Computed values

Compound  Symmetry  Case  Functional  Remark  Result  experiment
parallel bilayer of PtS2 on GaS in AbbA AbC stacking  -  sites lettered from the bottom, anions in capitals, strained to a common lattice  optB86b-vdW  not checked against measurements; sensitive to the choice of valence shells  total energy with respect to AbbA BcA stacking 81.21 meV per unit cell; interlayer gap Δz between the interfacial atomic planes 3.678 angstrom  -
aqueous conversion of [Zn(C2H8N2)(H2O)4]²⁺ (octahedral, singlet, ligand bound by 2 amine N) to [Zn(C2H8N2)(H2O)2]²⁺ (tetrahedral, singlet, ligand bound by 2 amine N)  -  balanced by liquid water; ligand, in any protonation state: ethylenediamine  r2SCAN-D4/SMD//B3LYP-D4 with no outer waters  not checked against measurements  Gibbs energy change under standard-state conditions at 25 °C 19.8 kJ mol⁻¹  -
α-Al2O3  R-3c  Zr on Al's site next to interstitial H, charge 0, C3 symmetry  RPBE at r2SCAN's lattice  -  length of the defect's H-Zr bond 1.731 angstrom  -
an adatom of S on free-standing monolayer 2H-MoS2  -  -  r2SCAN+rVV10  not checked against measurements  charge-neutral formation energy, α-S reference 1.04 eV; E_form of the neutral defect, Mo-rich 2.43 eV; E_form of the neutral defect, S-rich 1.04 eV  -
2H-WS2  P63/mmc  Cr on W's site  DD-RSH-CAM  this method missed its lab check on levels  ZPL for capture of a valence-band hole (initial charge state -1) 0.82 eV  -
α-quartz SiO2(0001) with 9.7 geminal silanols per nm²  -  surface O atom (bonded to H and Si, and to Zr of the adsorbate; donating an H bond to O; 0.1 Å above the adsorbate-free surface's top heavy atom; one of 2 alike) beside intact adsorbed ZrCl4, coverage 0.70 per nm²  PBEsol ΔSCF on r2SCAN+rVV10 geometries  its lab check passed, but had no case like this  BE(O 1s) relative to E_vac of the surface prior to adsorption (single-line experimental calibration) 538.79 eV; O 1s binding energy shift relative to the substrate peak 0.81 eV  -
4H-SiC  P63mc  O on C's site next to a vacancy of Si, on the hexagonal site of C and the quasi-cubic site of Si, net spin 1 μB at charge +1 and 2 μB at charge 0  HISS  may be a broken-symmetry spin state; such values missed their lab check  Franck–Condon relaxation energy in charge state +1 after a vertical transition from charge state 0 0.38 eV; Huang–Rhys factor S for relaxation in charge state +1 from the geometry of charge state 0 5.5; energy of the effective phonon mode at charge +1, 1D configuration coordinate for the +1/0 transition 61 meV; Franck–Condon relaxation energy in charge state 0 after a vertical transition from charge state +1 0.31 eV; Huang–Rhys factor S for relaxation in charge state 0 from the geometry of charge state +1 4.7; energy of the effective phonon mode at charge 0, 1D configuration coordinate for the +1/0 transition 56 meV  -
reaction HCOOH* → HCO* + OH* on Mo(110) precovered with 1.7 PhEt per nm²  -  1.75 nm² cell, PhEt: ethylbenzene  harmonic transition-state theory on RPBE//rev-vdW-DF2  the search may have missed a lower arrangement of the layer; any barrier to entering the layer is left out  base-10 logarithm of the reaction probability per incident gas molecule at 300 °C, if not blocked by the layer -3.2  -
gas-phase formation of SiCl3N(CH3)2 and HCl from SiCl4 and HN(CH3)2 by protonolysis  -  -  transition-state theory with Eckart tunneling on PW6B95-D3(BJ)//ωB97X-D3(BJ)  the same calculation in ωB97M-V missed its lab check on rates  log10 of the bimolecular rate constant in cm³/(molecule·s) at 100 °C (high-pressure limit) -20.2; log10 of the bimolecular rate constant in cm³/(molecule·s) at 200 °C (high-pressure limit) -19.1; log10 of the bimolecular rate constant in cm³/(molecule·s) at 300 °C (high-pressure limit) -18.3; log10 of the bimolecular rate constant in cm³/(molecule·s) at 400 °C (high-pressure limit) -17.7  -
gas-phase reaction ScCl3(NH3) → ScCl3 + NH3  -  -  a collision-limit estimate on ωB97M-V//PBE0-D3(BJ)  not checked against measurements  log₁₀ of the upper-bound high-pressure-limit rate coefficient in s⁻¹ at 200 °C 0.2; log₁₀ of the upper-bound high-pressure-limit rate coefficient in s⁻¹ at 300 °C 3.1; log₁₀ of the upper-bound high-pressure-limit rate coefficient in s⁻¹ at 400 °C 5.1  -
amorphous In-Ga-Zn oxide (In:Ga:Zn = 1:4:1)  -  In atom (with a share of the trapped electrons; neighbours O at 2.13, 2.17, 2.20 and 2.63 Å; nearest metal In at 2.92 Å; 4.36 Å from the defect) at interstitial H (charge -1; as a hydroxyl; nearest metals Ga at 2.4 Å, Zn at 2.6 Å, In at 2.8 Å, In at 2.9 Å and Ga at 3.2 Å)  r2SCAN ΔSCF  not checked against measurements; a learned potential made the glass; metals trap two of the electrons, and in HSE06 such forms are almost never as stable as charge +1; without the cell's charged background, about 0.2 eV higher per unit of positive charge  ΔEB(In 3d) with respect to the pristine-film In average -0.69 eV  -
cubic elemental iron (Fe)  Im-3m  -  r²SCAN  -  lattice parameter a 2.862 angstrom  a = 2.87 Å (approximate)
reaction cyclo[CH2CH2CH2CH2CH2CH2]* → cyclo[CH2CH2CH2CH2CH2CH]* + H* on Mo/N-terminated β-Mo2N(001)  -  -  RPBE//rev-vdW-DF2  -  apparent activation energy relative to the gas-phase reactant 1.45 eV  -
freestanding HfO2 membrane with (001) faces and 6 cation layers, derived from the tetragonal P42/nmc polymorph  -  indexed on a 3.6 × 3.6 × 5.2 Å cell, at -1.5% biaxial strain, bare  r2SCAN+rVV10  not checked against measurements  layer-averaged bond length for cation layer 1 (layer 1 outermost, both faces averaged) 2.031 angstrom; layer-averaged bond length for cation layer 2 (layer 1 outermost, both faces averaged) 2.092 angstrom; layer-averaged bond length for cation layer 3 (layer 1 outermost, both faces averaged) 2.111 angstrom  -
gaseous methoxo(methyl)bis(methylcyclopentadienyl)hafnium (Hf(MeCp)2Me(OMe))  -  C atom (bonded to 3 H and C; one of 2 alike), isolated molecule  PBEsol ΔSCF on r2SCAN+rVV10 geometries  its lab check passed, but lacked some of these elements  C 1s binding energy (referenced to the vacuum level, calibrated to one measured line) 290.45 eV; carbon 1s core-electron binding energy shift (ΔCEBE) from C bonded to 4 H in gaseous CH4 -0.39 eV  -
the reaction SiClF3* → SiClF2* + F* on Ni/Si-terminated NiSi(010) (axes b < a < c)  -  -  harmonic transition-state theory on r2SCAN+rVV10//rev-vdW-DF2  the same calculation in rev-vdW-DF2 missed its lab check on barriers  log₁₀ of the forward rate constant kf (s⁻¹) at 200 °C 4.6; log₁₀ of the forward rate constant kf (s⁻¹) at 300 °C 5.9; log₁₀ of the forward rate constant kf (s⁻¹) at 400 °C 6.8; common logarithm of the rate constant of the back reaction in s⁻¹ per site, at 300 °C and unit coverages -2.8; log10 of the probability of reaction per surface impingement from the gas at 300 °C -7.2  -